Simulation summary

HSE06 predicts that YScPt (space group P-62m) has a density of states within about 0.2 eV of the Fermi energy of 0.812 states/eV per atom.